Formula; Space group; Case; Method; Result
rock-salt SiC; -; (001)-plane biaxial strain: +3%, cell clamped out of plane; DFT-PBEsol; "density of electronic states g(E) within roughly 0.2 eV on either side of the Fermi level 0.182 states/eV per atom; Fermi-surface average of v_F 5.289 10⁵ m/s; strain energy 24.47 meV atom⁻¹; average in-plane stress (tensile positive) 15.03 GPa"
HfZr4CN4; #166; +3% uniaxial strain parallel to [0001]; DFT-PBE; density of electronic states g(E) within roughly 0.2 eV on either side of the Fermi level 0.288 states/eV per atom
BaPt3O6; #65; -; rev-vdW-DF2; density of electronic states g(E) within roughly 0.2 eV on either side of the Fermi level 0.304 states/eV per atom
ZrTe2; #164; in the unit cell of TiTe2; DFT (LDA); "density of electronic states g(E) within roughly 0.2 eV on either side of the Fermi level 0.419 states/eV per atom; Fermi-surface average of v_F 5.685 10⁵ m/s"
RuCu3; #187; -; optB88-vdW; "density of electronic states g(E) within roughly 0.2 eV on either side of the Fermi level 0.750 states/eV per atom; Fermi-surface average of v_F 4.602 10⁵ m/s"
Fe2Co3MnNi2; Pmmm; -; DFT (LDA); "density of electronic states g(E) within roughly 0.2 eV on either side of the Fermi level 1.325 states/eV per atom; spin polarisation of the electronic states near the Fermi level 2.63 %; highest spin moment of any atom 2.498 μ_B"
NiAs-type NiBi; #194; [0001] axis strained by +2%, remaining dimensions unchanged; DFT (LDA); "density of electronic states g(E) within roughly 0.2 eV on either side of the Fermi level 0.652 states/eV per atom; Fermi-surface average of v_F 6.079 10⁵ m/s; strain energy 3.950 meV atom⁻¹; stress along the uniaxial loading direction (positive for tension) 3.216 GPa"
TiVGe2Si2; #5; -; DFT-PBEsol; density of electronic states g(E) within roughly 0.2 eV on either side of the Fermi level 0.353 states/eV per atom
TaVN2; P4/mmm; at 5 GPa; DFT (LDA); "density of electronic states g(E) within roughly 0.2 eV on either side of the Fermi level 0.720 states/eV per atom; Fermi-surface average of v_F 4.967 10⁵ m/s"
B2 AlRu; Pm-3m; -; rSCAN; "density of electronic states g(E) within roughly 0.2 eV on either side of the Fermi level 0.747 states/eV per atom; Fermi-surface average of v_F 5.855 10⁵ m/s"
RuCoNiAl6; #44; -; DFT-PBEsol; density of electronic states g(E) within roughly 0.2 eV on either side of the Fermi level 0.552 states/eV per atom
Cr2AlNbSe6; #146; -; rSCAN; "density of electronic states g(E) within roughly 0.2 eV on either side of the Fermi level 0.249 states/eV per atom; spin polarisation of the electronic states near the Fermi level -95.98 %; highest spin moment of any atom 2.892 μ_B"
Cd2AsI; P-6m2; -; DFT-PBEsol; "density of electronic states g(E) within roughly 0.2 eV on either side of the Fermi level 0.254 states/eV per atom; Fermi-surface average of v_F 5.175 10⁵ m/s"
Pd3AgSn; #160; -; DFT-PBE; "density of electronic states g(E) within roughly 0.2 eV on either side of the Fermi level 0.963 states/eV per atom; shear modulus (VRH average) 21.19 GPa; polycrystalline Young's modulus (Hill) 59.40 GPa; Poisson's ratio (Hill) 0.402; longitudinal acoustic velocity (polycrystalline average) 3.576 km s⁻¹; transverse sound velocity v_t of the polycrystalline aggregate 1.450 km s⁻¹"
Nb3VN4; #187; -; DFT-PBEsol; density of electronic states g(E) within roughly 0.2 eV on either side of the Fermi level 0.152 states/eV per atom
Ru2O3; #167; -; SCAN; density of electronic states g(E) within roughly 0.2 eV on either side of the Fermi level 0.471 states/eV per atom